First-principles data

| Formula | Symmetry | Case | Functional | Remark | Result |
|---|---|---|---|---|---|
| TaW$_{4}$N$_{5}$ | P$\bar{6}$m2, no. 187 | oxygen-on-nitrogen substitution (site 1 of 3), 1 of 20 replaced | r2SCAN | - | lattice parameter along the a axis 2.875 Å; cell length c 14.53 Å; mean dopant–neighbour distance over the 6 closest atoms 2.325 Å; change in average atomic volume 0.980 % |
| Ni5Ge | C2/m | (100) surface, 11.0 Å film | r2SCAN | - | average nearest-neighbor distance ⟨d$_{NN}$⟩ 2.407 Å; slab thickness between the outermost nuclei 9.677 Å; shortest interatomic contact 2.354 Å |
| Ta$_{2}$Nb$_{2}$MoSe$_{10}$ | R3m, no. 160 | neutral selenium monovacancy (site 8 of 10), 45-atom supercell | HSE06+D3(BJ) | - | DOS near E$_{F}$ (about ±0.4 eV) 0.436 states/eV per atom |
| Hf$_{2}$MnIn(110) surface | P4/mmm, no. 123 | t$_{film}$ = 4.4 Å | r2SCAN | - | average nearest-neighbor distance ⟨d$_{NN}$⟩ 2.661 Å; slab thickness between the outermost nuclei 2.445 Å; shortest interatomic contact 2.508 Å |
| Hf$_{2}$TiS$_{5}$Se | - | antimony-on-hafnium substitution (next to 6 S) in a sheet, with 25% antimony | TASK | - | calculated widest band gap in the vicinity of the Fermi level 0.301 eV; calculated ε(lowest unoccupied) − ε(highest occupied) 0.000 eV |
| GaAlS$_{3}$ | Cmc2$_{1}$, no. 36 | nanosheet, 2-layer | rVV10 | - | electron affinity (EA) 4.14 eV |
| LiZrMn$_{2}$Se$_{6}$ | P$\bar{3}$m1, no. 164 | neutral zirconium self-interstitial, 30-atom supercell | r2SCAN | - | DOS near E$_{F}$ (about ±0.4 eV) 0.358 states/eV per atom; spin polarisation near the Fermi level 72.77 %; total spin moment m$_{s}$ of the cell 24.07 Bohr magnetons; largest atomic spin magnetic moment 4.217 Bohr magnetons |
| Pd$_{4}$Ni(101) surface | I4/mmm, no. 139 | t$_{film}$ = 8.1 Å | MS1 | doubtful: it includes the strain energy of another functional's geometry | specific surface energy 1.68 J m⁻² |
| Li$_{2}$CaPbCl$_{6}$ | R3, no. 146 | cadmium-on-lithium substitution (site 2 of 2), 1 of 8 replaced | r2SCAN | - | lattice parameter along the a axis 6.888 Å; cell length c 18.11 Å; mean dopant–neighbour distance over the 6 closest atoms 2.838 Å; change in average atomic volume 2.783 % |
| In$_{3}$AlAs$_{2}$Sb$_{2}$ | C2, no. 5 | zinc-on-aluminum substitution, 1 of 5 replaced | r²SCAN+SOC | - | ΔE$_{sub}$ 0.73 eV |
| SnPbSi6C4Ge4 | Amm2 | - | MS2 | - | calculated electronic band gap 0.00 eV |
| Be$_{3}$ZnS$_{3}$Se | R3m, no. 160 | - | r2SCAN | - | lattice parameter along the a axis 3.583 Å; cell length c 35.47 Å |
| AsP$_{3}$ | Cm, no. 8 | - | rVV10 | - | DOS near E$_{F}$ (about ±0.4 eV) 0.169 states/eV per atom |
| Nb$_{6}$CP$_{2}$(110) surface | C2/m, no. 12 | t$_{film}$ = 6.3 Å | PBEsol | - | DOS near E$_{F}$ (about ±0.2 eV) 0.735 states/eV per atom |
| FeRhPdZn | F$\bar{4}$3m, no. 216 | - | PBEsol+DMFT | - | largest screened d-shell local moment in the paramagnetic phase 2.884 Bohr magnetons; largest equal-time local magnetic moment of any d shell 3.008 Bohr magnetons |
| RhAl3 | P42/mnm | neutral Al vacancy (8-fold site), 32-atom cell | r2SCAN | - | average displacement of first-nearest-neighbor atoms away from the defect site -0.129 Å; maximum host-atom displacement Δr$_{max}$ 0.485 Å |